Simulation summary

FeAs$_{2}$O [Pmc2$_{1}$], [100] axis strained uniaxially by -3.6%
functional: r2SCAN+D3(BJ)
maximum phonon frequency at Γ (simulation cell): 576.3 1/cm
largest local spin magnetic moment μ$_{spin}$: 3.154 μ_B
E(ε) − E(0): 9.948 meV/atom
σ$_{uniaxial}$ (tensile > 0): -4.703 GPa

ThCs$_{2}$Br$_{6}$ [P$\bar{3}$m1]
functional: r2SCAN+D4
maximum phonon frequency at Γ (simulation cell): 189.1 1/cm

SnCaSrO$_{4}$ [Pmc2$_{1}$]
functional: r2SCAN+D3(BJ)-ATM
maximum phonon frequency at Γ (simulation cell): 615.1 1/cm
formation energy referenced to the Pbam phases of Ca$_{2}$SnO$_{4}$ and Sr$_{2}$SnO$_{4}$: 9.585 meV/atom

BaCa8As2P4 [P1]
functional: GGA-PBEsol
maximum phonon frequency at Γ (simulation cell): 278.7 1/cm
formation energy referenced to the R$\bar{3}$ phases of BaCa$_{8}$As$_{6}$ and BaCa$_{8}$P$_{6}$: 1.515 meV/atom
direction-averaged hole mass m$_{h}$ (harmonic mean): 0.574 m_e

AsSBr [P21/m]
functional: HSE06+D3
maximum phonon frequency at Γ (simulation cell): 382.2 1/cm

Li4Zn4As3P [Cm]
functional: r2SCAN meta-GGA
maximum phonon frequency at Γ (simulation cell): 330.4 1/cm
formation energy referenced to the P63mc phases of LiZnAs and LiZnP: 3.019 meV/atom

ZrHfSb [C2/c]
functional: r2SCAN meta-GGA
remark: doubtful: differences from other cells or methods may come from unequal k-meshes, smearings or other settings
maximum phonon frequency at Γ (simulation cell): 252.0 1/cm

Cs4ZnAsP [No. 160]
functional: MACE-MPA-0+D3(BJ) (machine-learned potential)
maximum phonon frequency at Γ (simulation cell): 400.2 1/cm
formation energy referenced to the R$\bar{3}$m phases of Cs$_{4}$ZnAs$_{2}$ and Cs$_{4}$ZnP$_{2}$: 2.789 meV/atom

Ni$_{2}$YSi$_{2}$ [I4/mmm]
functional: MACE-MPA-0 (machine-learned potential)
maximum phonon frequency at Γ (simulation cell): 373.5 1/cm

AuNi [R$\bar{3}$m]
functional: EAM (force field)
maximum phonon frequency at Γ (simulation cell): 211.1 1/cm

Al2Ga3N3O3 [Pmm2]
functional: r2SCAN meta-GGA
maximum phonon frequency at Γ (simulation cell): 883.4 1/cm
formation energy referenced to the Pmm2 phases of Al$_{5}$N$_{3}$O$_{3}$ and Ga$_{5}$N$_{3}$O$_{3}$: 24.58 meV/atom

VNbO$_{5}$ [Pmn2$_{1}$]
functional: MACE-MPA-0+D3(BJ) (machine-learned potential)
maximum phonon frequency at Γ (simulation cell): 899.7 1/cm

orthorhombic SnZnN$_{2}$ [Pna2$_{1}$]
functional: GGA-PBEsol
maximum phonon frequency at Γ (simulation cell): 646.2 1/cm

wurtzite CdO [P63mc]
functional: GGA-PBEsol
maximum phonon frequency at Γ (simulation cell): 448.0 1/cm

SnPtS$_{4}$ [C2/m]
functional: r2SCAN+D3(BJ)
maximum phonon frequency at Γ (simulation cell): 346.0 1/cm

V$_{2}$O$_{5}$ [P$\bar{1}$], under an applied pressure of 12 GPa
functional: GGA-PBEsol
maximum phonon frequency at Γ (simulation cell): 957.8 1/cm

Zr2CuAs3 [P-4m2]
functional: PET-OMat-S (machine-learned potential)
maximum phonon frequency at Γ (simulation cell): 229.8 1/cm

SrBaCl$_{4}$ [P4/mmm]
functional: r2SCAN meta-GGA
maximum phonon frequency at Γ (simulation cell): 205.3 1/cm
formation energy referenced to the Fm$\bar{3}$m phases of SrCl$_{2}$ and BaCl$_{2}$: 8.051 meV/atom

BaCaSe2 [R-3m]
functional: r2SCAN meta-GGA
maximum phonon frequency at Γ (simulation cell): 206.6 1/cm

In$_{3}$B$_{2}$As$_{5}$ [Imm2]
functional: PET-MAD-S 1.6 (machine-learned potential)
maximum phonon frequency at Γ (simulation cell): 581.0 1/cm

spinel In$_{2}$CdO$_{4}$
functional: r2SCAN meta-GGA
maximum phonon frequency at Γ (simulation cell): 601.8 1/cm

Cs2NaLuF6 [Fm-3m]
functional: r2SCAN meta-GGA
maximum phonon frequency at Γ (simulation cell): 479.0 1/cm

zinc blende AlSb
functional: r2SCAN meta-GGA
maximum phonon frequency at Γ (simulation cell): 342.8 1/cm

TiZr$_{2}$S$_{2}$Se$_{4}$ [C2/m]
functional: r2SCAN+D3(BJ)
maximum phonon frequency at Γ (simulation cell): 319.7 1/cm